Computed values

We ran transition-state theory on r2SCAN+rVV10 on the reaction NMe3 → C3H8N* + H* (by C-H scission; NMe3 = trimethylamine) on bare Ru(0001) (1.01 nm² cell, gas at 10 Pa) (remark: this method missed its lab check on sticking probabilities) and found that its Arrhenius activation energy of the reaction from the adsorbed state (250 °C) is 0.54 eV, its log10 of the prefactor of the reaction from the adsorbed state in s⁻¹ (250 °C) is 12.8, its log10 of the rate constant of the reaction from the adsorbed state in s⁻¹ (250 °C) is 7.6, its log10 of the reverse rate constant in s⁻¹ (250 °C) is 2.8 and its log10 of the reaction probability per collision (250 °C) is 0.0.

When the reaction O-H* + RuCpEt(CO)2 → O-RuEt(CO)2* + CpH (RuCpEt(CO)2 = dicarbonyl(cyclopentadienyl)(ethyl)ruthenium) on TiN(111), with a full layer of O in the places of the next N, and H on one O in three (0.93 nm² cell, gas at 10 Pa) is calculated with transition-state theory on r2SCAN+rVV10 (remark: this method missed its lab check on sticking probabilities; from a constrained structure, not a true saddle; with estimated vibrations), the Arrhenius activation energy of the reaction from the adsorbed state (250 °C) is 1.62 eV, the log10 of the prefactor of the reaction from the adsorbed state in s⁻¹ (250 °C) is 11.7, the log10 of the rate constant of the reaction from the adsorbed state in s⁻¹ (250 °C) is -4.0 and the log10 of the reaction probability per collision (250 °C) is -14.1.

When the reaction Hf(NMe2)4 → C8H23HfN4* + H* (by C-H scission; Hf(NMe2)4 = tetrakis(dimethylamido)hafnium) at a full inhibitor layer of trichloro(propyl)silane (bound by Si(nPr)Cl3 → SiC3H7* + 3 Cl*; 1.3 per nm²), less one molecule per cell, on bare W(110) (1.48 nm² cell, gas at 10 Pa) is calculated with transition-state theory on rev-vdW-DF2//r2SCAN+rVV10 (remark: not checked against measurements; the inhibitors move aside, over an unknown barrier; with estimated vibrations), the Arrhenius activation energy of the reaction from the adsorbed state (250 °C) is 0.36 eV, the log10 of the rate constant of the reaction from the adsorbed state in s⁻¹ (250 °C) is 9.7, the log10 of the reverse rate constant in s⁻¹ (250 °C) is 4.3 and the log10 of the reaction probability per collision (250 °C) is 0.0.

When the reaction C3H9OSi* + H2 → C3H10OSi + H* at a full inhibitor layer of (dimethylamino)trimethylsilane (bound by SiMe3(NMe2) + H* → SiC3H9* + C2H7N; 3.4 per nm²) on amorphous TiO2 surface bearing 4.1 OH groups per nm² (at a gas pressure of 10 Pa, in a 1.46 nm² simulation cell) is calculated with transition-state theory on rev-vdW-DF2//r2SCAN+rVV10 (remark: r2SCAN+rVV10 missed its lab check on layers' densities and losses; one patch of a glass that a learned potential made), the Arrhenius activation energy of the reaction from the adsorbed state (250 °C) is 1.72 eV, the log10 of the rate constant of the reaction from the adsorbed state in s⁻¹ (250 °C) is -5.7 and the log10 of the reaction probability per collision (250 °C) is -19.4.

We ran transition-state theory on HSE06-D3(BJ)//r2SCAN+rVV10 on the reaction [CHO2]* + Mo(CO)6 → [CHO2]Mo(CO)5* + CO at a full inhibitor layer of HCOOH (bound by HCOOH + NH2* → CHO2* + NH3; 4.3 per nm²) on a-Si3N4 with an areal density of 4.3 per nm² for NH2 and 4.3 per nm² for NH (at a gas pressure of 10 Pa, in a 1.16 nm² simulation cell) (remark: not checked against measurements; an unconfirmed saddle; its edge-sharing tetrahedra may be unusually reactive; one patch of a glass that a learned potential made; the slab has a lower form; with estimated vibrations) and found that its Arrhenius activation energy of the reaction from the adsorbed state (250 °C) is 1.44 eV, its log10 of the rate constant of the reaction from the adsorbed state in s⁻¹ (250 °C) is -0.9, its log10 of the reverse rate constant in s⁻¹ (250 °C) is 7.1 and its log10 of the reaction probability per collision (250 °C) is -12.3.

When the reaction O-H* + Hf(NMe2)4 → O-Hf(NMe2)3* + HNMe2 (Hf(NMe2)4 = tetrakis(dimethylamido)hafnium) at a full inhibitor layer of acetylacetone (enol) (bound by Hacac + OH* → C5H7O2* + H2O; 3.6 per nm²) on amorphous Al2O3 surface bearing 7.2 OH groups per nm² (at a gas pressure of 10 Pa, in a 1.11 nm² simulation cell) is calculated with transition-state theory on r2SCAN+rVV10 (remark: not checked against measurements; from a constrained structure, not a true saddle; one patch of a glass that a learned potential made; the slab has a lower form; with estimated vibrations), the Arrhenius activation energy of the reaction from the adsorbed state (250 °C) is 1.73 eV, the log10 of the prefactor of the reaction from the adsorbed state in s⁻¹ (250 °C) is 13.1, the log10 of the rate constant of the reaction from the adsorbed state in s⁻¹ (250 °C) is -3.5 and the log10 of the reaction probability per collision (250 °C) is -19.9.

When the reaction [C4H4N]* + HfCl4 → Cl* + [C4H4N]HfCl3* at a full inhibitor layer of pyrrole (bound by pyrrole → C4H4N* + ½ H2; 4.0 per nm²) on bare Cu(111) slab (at a gas pressure of 10 Pa, in a 1.48 nm² simulation cell) is calculated with transition-state theory on rev-vdW-DF2//r2SCAN+rVV10 (remark: not checked against measurements; an unconfirmed saddle; with estimated vibrations), the Arrhenius activation energy of the reaction from the adsorbed state (250 °C) is 0.29 eV, the log10 of the rate constant of the reaction from the adsorbed state in s⁻¹ (250 °C) is 10.3, the log10 of the reverse rate constant in s⁻¹ (250 °C) is 1.3 and the log10 of the reaction probability per collision (250 °C) is -0.2.

We ran transition-state theory on optB88-vdW//r2SCAN+rVV10 on the reaction [C5H7O2]* + Hf(NMe2)4 → NMe2* + [C5H7O2]Hf(NMe2)3* (Hf(NMe2)4 = tetrakis(dimethylamido)hafnium) at a full inhibitor layer of acetylacetone (enol) (bound by Hacac + OH* → C5H7O2* + H2O; 3.3 per nm²) on amorphous HfO2 surface bearing 6.7 OH groups per nm² (at a gas pressure of 10 Pa, in a 1.19 nm² simulation cell) (remark: not checked against measurements; from a constrained structure, not a true saddle; one patch of a glass that a learned potential made; with estimated vibrations) and found that its Arrhenius activation energy of the reaction from the adsorbed state (250 °C) is 2.11 eV, its log10 of the rate constant of the reaction from the adsorbed state in s⁻¹ (250 °C) is -11.6 and its log10 of the reaction probability per collision (250 °C) is -22.1.

We ran transition-state theory on optB88-vdW//r2SCAN+rVV10 on the reaction Ru(tmm)(CO)3 → Ru(tmm)(CO)2* + CO (Ru(tmm)(CO)3 = tricarbonyl(trimethylenemethane)ruthenium) at a full inhibitor layer of HCOOH (bound by HCOOH + OH* → CHO2* + H2O; 1.4 per nm²) on methylated amorphous SiO2 with 2.8 Si-CH3/nm² and 1.4 OH/nm² (model of SiOCH) (at a gas pressure of 10 Pa, in a 1.45 nm² simulation cell) (remark: not checked against measurements; an unconfirmed saddle; one patch of a glass that a learned potential made; the slab may have a lower form; with estimated vibrations) and found that its Arrhenius activation energy of the reaction from the adsorbed state (250 °C) is 1.65 eV, its log10 of the rate constant of the reaction from the adsorbed state in s⁻¹ (250 °C) is -2.8, its log10 of the reverse rate constant in s⁻¹ (250 °C) is 9.4 and its log10 of the reaction probability per collision (250 °C) is -15.2.

When the reaction HfCl4 → HfCl3* + Cl* at a full inhibitor layer of aniline (bound by aniline + OH* → C6H6N* + H2O; 4.2 per nm²), less one molecule per cell, on Cu2O(100) with 5.6 bridging OH per nm² (a model of copper's native oxide) (1.43 nm² cell, gas at 10 Pa) is calculated with transition-state theory on HSE06-D3(BJ)//r2SCAN+rVV10 (remark: not checked against measurements; a lower path may exist; from a constrained structure, not a true saddle; the top may be a constrained point on the way into the layer; with estimated vibrations), the Arrhenius activation energy of the reaction from the adsorbed state (250 °C) is 0.72 eV, the log10 of the rate constant of the reaction from the adsorbed state in s⁻¹ (250 °C) is 6.5, the log10 of the reverse rate constant in s⁻¹ (250 °C) is 0.2 and the log10 of the forward rate per site in s⁻¹, ignoring the reverse reaction (250 °C) is 4.1.